Calculated properties

Calculations on an O atom (neighbours Ga at 1.82 Å (which has 4 O), Ga at 1.84 Å (3 O), Ga at 1.88 Å (5 O); 2.59 Å from the defect) at an O vacancy holding two H (charge 0; as two H on metals; the missing O was bonded to 3 Ga; nearest metals Ga at 1.7 Å, Ga at 1.9 Å, Ga at 2.3 Å, Ga at 3.3 Å and Ga at 3.4 Å) in amorphous Ga-Zn oxide (Ga:Zn = 5:1) with DFT (r2SCAN) (remark: not checked against measurements; a learned potential made the glass; with the core hole its sign may differ) yield an initial-state O 1s binding-energy shift (relative to its element's mean in the defect-free film) of -0.16 eV and an initial-state O 1s binding-energy shift (relative to the same atom without the defect) of -0.37 eV.